Calculated properties

In1 K1 Te2(1 0 1) in I4/mcm, no. 140, 11.1 Å thick layer
functional: HSE06 hybrid DFT
ionization potential (IP): 5.23 eV

Au2 Cu1 Sn3(11-20) in R-3c, no. 167, 7.4 Å thick layer
functional: PET-OMAD-S (machine-learned potential)
surface energy: 0.70 J m-2